DFT results

[r2SCAN meta-GGA] Cd3S2Se [Fdd2], Sb substituting for Se, 1 in 4: lattice constant a = 8.420 angstrom, b-axis lattice constant = 25.57 angstrom, cell parameter along the c axis = 12.00 angstrom, doped-site bond distance d_avg, averaged over the 4 nearest neighbours = 2.768 angstrom, change in average atomic volume = 1.618 %
[r²SCAN+rVV10] S2 Sn1 Te2 W1 [Cm]: average layer-to-layer distance = 6.423 angstrom
[MS-B86bl] Cu5Si (pentacopper silicide) [Cm], neutral Cu vacancy (VCu) (site 1 of 5), 36-atom host supercell: density of states within about 0.4 eV of the Fermi energy = 0.303 states/eV per atom
[r2SCAN meta-GGA] In2 Ni8 P1 [P4/mmm], P-site As (AsP), 1 out of 4: density of states within about 0.4 eV of the Fermi energy = 0.800 states/eV per atom
[r2SCAN meta-GGA] Ge3 Mo1 Si1 W1 [Amm2]: reflectance at 589 nm = 56.06 %, RI at 589 nm = 6.217, k (589 nm) = 2.125, RI at 193 nm = 2.836, k (193 nm) = 3.784
[HSE06 hybrid DFT] Ge1 Sb7 Ti4 [Pm]: density of states within about 0.4 eV of the Fermi energy = 0.288 states/eV per atom
[HSE06 hybrid DFT] F8 Sn1 Sr2 [C2/m], Sn-site Nb (NbSn), 1 out of 4: ΔE_sub = -2.91 eV
[optB88-vdW] CaMg6Y2 [P6/mmm], (11-20) surface, 13.5 Å film (remark: doubtful: it includes the strain energy of another functional's geometry): surface formation energy = 0.86 J/m2
[r2SCAN meta-GGA] CaGa4O7 [C2/c], C substituting for O (site 2 of 4), 7.14% C (remark: doubtful: two programs disagree under PBEsol): highest spin magnetic moment among all atomic sites = 1.107 Bohr magnetons
[DFT (PBEsol)] Co1 Ni4 Pd1(11-20) surface [P3m1], 5.1 Å thick layer: density of states within about 0.2 eV of the Fermi energy = 1.626 states/eV per atom, degree of spin polarisation around EF = -80.50 %, highest spin magnetic moment among all atomic sites = 1.953 Bohr magnetons
[r2SCAN meta-GGA] Ta5 W4(110) surface [I4/mmm], 6.8 Å thick layer: vacuum work function = 4.86 eV
[HSE06 hybrid DFT] Mo1 Nb1 Zr1 [Imma], neutral Nb on the Zr site (NbZr), 36-atom cell, chemical potentials of the pure elements (remark: doubtful: it includes the strain energy of another functional's geometry): formation enthalpy = 0.24 eV
[r2SCAN meta-GGA] Ge3 Ir4 Si1 Y2 [P-4m2], neutral Si vacancy (VSi), 40-atom host supercell: density of states within about 0.4 eV of the Fermi energy = 0.474 states/eV per atom
[PET-OMat-S (machine-learned potential)] ScVO4 (scandium vanadate) [P2/c], (010) face, 10.4 Å thick layer: surface formation energy = 0.44 J/m2
[r2SCAN meta-GGA] Ge1 In5 [Cmmm]: volume = 25.2 Å3/atom
[HSE06 hybrid DFT] Ni2 Pt1 W1(100) surface [I-4m2], 3.6 Å thick layer (remark: doubtful: it includes the strain energy of another functional's geometry): surface formation energy = 2.65 J/m2